First-principles data

We ran r2SCAN+rVV10 on Mg+Si co-substituted Al0.67Sc0.33N in the zinc blende structure (cation site fractions: Mg 2.08%, Si 2.08%) (no applied stress, one SQS realization with cell contents Al30Sc16SiMgN48) and found that its effective coordination number (ECN) of Si is 4.0, its mean bond length at Si sites is 1.788 Å, its effective coordination number (ECN) of N is 3.8 and its mean bond length at N sites is 1.947 Å.